First-principles data

formula; system; theory; remark; closest Cl-W approach [Å]; mean QTAIM charge of the Cl solute atoms [e]; average volume of Voronoi cells centered on Cl solute atoms [Å³]
asymmetric Σ75 CSL boundary (3 -4 0)/(2 -11 10) (52.2°) with Cl solute atoms in BCC W; lowest arrangement found, 2.66 solute atoms per nm²; DFT (r2SCAN); the solute changed the boundary's structure; 2.36; -0.74; 18.2